Calculated properties

Task: estimate the HSE06 on r2SCAN geometries result for 4H-SiC:Bi (P63mc, [Bi] = 3.0×10²¹ cm⁻³, 6.25% of C sites) (periodic neutral impurity centers of 3m symmetry, hexagonal site with a first shell of 4 Si, pristine r2SCAN lattice vectors, non-SOC calculation) (remark: not checked against measurements; another form is close in energy, and other methods may prefer it; the valence band edge is ill-defined).
Answer: calculated mean energy of the second-lowest majority-spin Bi p level in the gap (above the valence band edge) 1.75 eV, calculated bottom of the second-lowest majority-spin Bi p level in the gap (above the valence band edge) 1.73 eV, calculated top of the second-lowest majority-spin Bi p level in the gap (above the valence band edge) 1.78 eV, filling of the second-lowest majority-spin Bi p level in the gap 100 % and share on Bi of the second-lowest majority-spin Bi p level in the gap 42 %